Calculated properties

Q: What does RPBE ΔSCF on r2SCAN+rVV10 geometries give for a surface Cu atom (bonded to H and 9 Cu, and to Si of the adsorbate; 0.1 Å above the adsorbate-free surface's top heavy atom; one of 2 alike) beside intact adsorbed SiH3(NiPr2) on clean Cu(111) (surface coverage 1.14 nm⁻²) (remark: its lab check passed, but had no case like this; at best metastable, as a reacted form is lower)?
A: The core-level Cu 2p3/2 binding energy (from the Fermi level, calibrated to one measured line) is 933.31 eV and the core-level Cu 2p3/2 binding-energy shift (relative to the substrate's own line) is 0.50 eV.